Crystal	System	Theory	Remark	Result
layered hexagonal (held flat) AlN with La on 16.7% of the cation sites	stress-free, one quasi-random Al40La8N48 cell	PBEsol	not checked against measurements	lattice parameter a 3.463 Å; lattice constant c 4.440 Å
adsorbed HCl on a bare β-Si3N4 (0001) surface	associative (non-dissociative) adsorption at 0.67 nm⁻²	CCSD(T)-corrected RPA+rSE//r2SCAN+rVV10	not checked against measurements; the surface is metastable, as it has a lower form; at best metastable, as a reacted form is lower in r2SCAN+rVV10	adsorption energy (negative if bound) -0.69 eV
nitrogen substituting for oxygen in amorphous indium gallium zinc oxide (In:Ga:Zn = 1:1:4)	former O site (originally 3 × Zn at 1.91/1.95/1.96 Å, 1 × In at 2.18 Å), E_F at CB edge, vs. 1/2 N2 and 1/2 O2	r2SCAN	a learned potential made the glass; not checked against measurements, and a related check on crystals missed; one site in one model	energy of formation for charge state +1 5.72 eV
amorphous SiO2 with 4.1 OH per nm²	reaction O-[C6H12BO2]* + MoCl5 → O-MoCl4* + [C6H12BO2]Cl at a full inhibitor layer of pinacolborane (bound by HBpin + H* → BC6H12O2* + H2; 2.8 per nm²), less one molecule per cell,, 1.45 nm² cell	optB88-vdW//r2SCAN+rVV10	not checked against measurements; one patch of a glass that a learned potential made; the slab has a lower form	apparent activation energy relative to the separated reactants 0.90 eV; E_TS − E_IS, with the adsorbed state as initial state (IS) 1.88 eV; ΔE_rxn (separated reactants → adsorbed products) 0.04 eV; reaction energy from the separated reactants to the separated products 1.14 eV
gaseous [Zn(nPr)2]2	-	PBE0-D3(BJ)	-	dipole moment μ 0.34 D; HOMO eigenvalue -6.56 eV; theoretical energy difference between the LUMO and the HOMO 5.98 eV; ZPE correction to the electronic energy 978.3 kJ mol⁻¹; S°_298 667 J/(mol K); harmonic wavenumber of the strongest infrared band 3096 cm⁻¹
gaseous GaMe2(NCO)⁺	doublet, cation of: (isocyanato)dimethylgallium	ωB97X-D3(BJ)	-	zero point energy (ZPE) 2.280 eV
reaction AlH3(N(CH3)3)* → AlH2(N(CH3)3)* + H* on Al-terminated θ-CuAl2(001) precovered with 2.2 dmap per nm²	1.83 nm² cell, dmap: 1-dimethylamino-2-propoxide	rev-vdW-DF2	this method missed its lab check on clean surfaces' barriers; the surface itself rearranges; the saddle has no imaginary mode on a rigid slab	E_a from the adsorbed reactant 0.58 eV
gaseous Ag(Me-amd)	name: (N,N'-dimethylacetamidinato)silver	PBE0-D3(BJ)//ωB97X-D3(BJ)	not checked against measurements	vertical ionisation energy (VIE) 6.70 eV; ionization energy (adiabatic) 6.53 eV; VEA 0.59 eV; adiabatic electron affinity EA_ad (anion undergoes rearrangement) 0.96 eV; VDE of the anion after isomerisation 1.60 eV
one Sn atom on free-standing pristine monolayer 1T-PtSe2	-	rev-vdW-DF2 on r2SCAN+rVV10 geometries	the same calculation in r2SCAN+rVV10 missed its lab check; may not be converged	E_bind at the most favourable binding site, free-atom reference, positive when bound 2.15 eV; transition-state energy relative to the isolated atom, for passage through the sheet -0.16 eV
tetragonal (P42/nmc) ZrO2:Be with Be at a cation-site fraction of 9.38% and compensating V_O at an O-site fraction of 4.69%	relaxed lattice parameters and positions (zero stress), one Zr29Be3O61 SQS, no configurational averaging	r2SCAN+rVV10	this method missed its lab check; a more distorted form of the stress-free polar phase is lower; the tetragonal cell is distorted, and is tetragonal only on average	energy relative to the polar orthorhombic Pca2_1 phase -109.8 meV per formula unit
Co at the Σ9 (114)[1-10] symmetric tilt grain boundary in fcc Cu	one solute atom per 1.08 nm²	RPBE	the same calculation in r2SCAN missed its lab check	segregation energy at the most stable site, relative to a substitutional site in bulk Cu (negative = favorable segregation) 0.06 eV
transition state for conversion of RhCl3 and HCOOH into Rh(HCOO)Cl2 and HCl by homogeneous vapor-phase protonolysis	singlet PES	ωB97X-D3(BJ)	-	H-Cl distance (forming bond) 1.35 Å; Mayer bond order between the bond-forming H and Cl atoms 0.79